Crystal  Symmetry  Functional  Enthalpy of formation [eV per atom]
Ta7Si  C2/m  DFT-r2SCAN  -0.2
InCr2BS6  Pna21  r2SCAN+rVV10  -0.8
FeIn2Te4  P-3m1  r2SCAN+rVV10  -0.3
defect chalcopyrite ZnGa2Se4  -  DFT-r2SCAN  -0.8
In2TeS5  P-1  r2SCAN+rVV10  -0.5
Ti2V3P5  C2221  r2SCAN+rVV10  -1.1
Zn2Ga2O5  C2/m  DFT-r2SCAN  -1.9
Mg8Fe2O11  C222  DFT-r2SCAN  -2.6